First-principles data

At the DFT-PBEsol level, SnGe2SiO8 (space group Pm) shows a unit-cell edge length a of 4.440 Å, a lattice parameter b of 2.923 Å, a c lattice constant of 8.956 Å, a crystal density of 6.002 g/cm³, a mean nearest-neighbor separation of 1.866 Å and a ∠(a, c) of the conventional cell of 90.63 degrees.

According to DFT (r2SCAN), LaPt3Si (space group Pmm2) has a unit-cell edge length a of 4.136 Å, a lattice parameter b of 4.145 Å and a c lattice constant of 5.465 Å.

At the DFT-PBE level, Zn substituting for Si (site 1 of 3) in Pt4GeSi3 (space group Pm) (16.7% Zn) shows a unit-cell edge length a of 5.701 Å, a lattice parameter b of 3.607 Å, a c lattice constant of 6.121 Å, an average bond length at the dopant site (8 nearest neighbors) of 2.705 Å and a change in average atomic volume of -0.142 %.

At the PBE+D3(BJ) level, Sn substituting for Bi in tetragonal BiOI (space group P4/nmm) (1 in 8) shows a unit-cell edge length a of 3.984 Å and a change in average atomic volume of -0.729 %.